DFT results

TlNbO3 [R-3]
functional: PBEsol
ΔHf: -2.16 eV per atom